DFT results

We ran rigid-ion Morse (force field) on Ba2 O9 Sr1 Ti3 [P4mm, No. 99] ((001)-plane biaxial strain: +1.6%) (remark: doubtful) and found that its strain energy is 4.262 meV atom⁻¹ and its ⟨σ∥⟩ (tension positive) is 3.317 GPa.
When PbSiN2 [P3m1] (+0.5% biaxial strain in the (0001) plane) is calculated with PBE+rVV10L, the hole conductivity effective mass (directional harmonic mean) is 0.443 m_0.
We ran DFT (PBE) on Mg1 O3 Zn2 [P3m1, No. 156] (pressure: 6 GPa) and found that its volumetric change is -4.226 %.
We ran DFT (r2SCAN) on a 2D sheet of Se1 Te1 W1 (under an in-plane biaxial strain of +3%) and found that its lowest zone-centre optic mode frequency (negative when imaginary) is 138.1 cm⁻¹.
We ran MACE-MPA-0 (machine-learned potential) on Ge1 O8 Zr3 [P-43m, No. 215] and found that its Hill-averaged shear modulus GH is 81.63 GPa, its isotropic Young's modulus in the Voigt–Reuss–Hill (VRH) scheme is 219.0 GPa, its VRH Poisson's ratio is 0.341, its longitudinal wave velocity of the polycrystalline aggregate is 7.620 km/s, its transverse elastic wave velocity in the polycrystal is 3.739 km/s and its Debye temperature from elastic wave velocities is 558.1 K.
We ran MS2 on Ga1 In6 Sb7 [R3m, No. 160] (remark: doubtful) and found that its N(E) within ~0.4 eV of EF is 0.034 states/eV per atom.
When Bi1 C2 Ta1 [R3m, No. 160] is calculated with PBE+D3(BJ), the mass density is 9.279 g/cm^3, the average nearest-neighbor distance is 2.121 Å, the unit-cell parameter a is 3.462 Å, the unit-cell parameter c is 21.41 Å and the ⟨d⟩ from the Ta site to its 4 NNs is 2.061 Å.
We ran PET-MAD-S 1.6+D3(BJ) (machine-learned potential) on ordered AlTe0.5Se0.25S0.25 [P3m1, No. 156] (uniaxial strain ε = +2% along [1-100]) and found that its strain energy is 2.391 meV atom⁻¹ and its uniaxial normal stress (compression negative) is 1.457 GPa.
When Cs2 I1 P1 Rb2 [R-3m, No. 166] is calculated with PET-MAD-S 1.6 (machine-learned potential), the E_f is -0.8 eV/atom.
We ran PET-OMat-S (machine-learned potential) on ordered Ta0.875Nb0.125C [C2/m, No. 12] ((001)-plane biaxial strain: +1%) and found that its strain energy is 3.667 meV atom⁻¹ and its ⟨σ∥⟩ (tension positive) is 5.197 GPa.
When Na1 Nb1 O6 Pb1 Zr1 [F-43m, No. 216] is calculated with DFT (PBE), the computed band-gap energy is 2.5 eV.
We ran HSE06@PBE on ordered ZnSn0.5Ge0.5O3 [R3, No. 146] ((0001)-plane biaxial strain: -3%) and found that its computed smallest valence-to-conduction band gap at the same k-point is 3.073 eV.
When ordered W0.75Mo0.25S2 [Imm2, No. 44] ((010)-plane biaxial strain: -1%) is calculated with PBE+D3(BJ), the hole conductivity effective mass (directional harmonic mean) is 0.701 m_0, the strain energy is 3.246 meV atom⁻¹ and the ⟨σ∥⟩ (tension positive) is -3.059 GPa.
We ran SevenNet-l3i5 (machine-learned potential) on La1 Nb1 O6 Sr2 [P4/mmm, No. 123] and found that its volume per atom is 16 A^3/atom.
When Mg1 Ru1 Zn1 Zr1 [F-43m, No. 216] is calculated with DFT (PBEsol), the volume per atom is 16 A^3/atom.
When ordered Mg0.5Zn0.5O [P3m1, No. 156] is calculated with DFT (LDA), the lowest zone-centre optic mode frequency (negative when imaginary) is 134.4 cm⁻¹.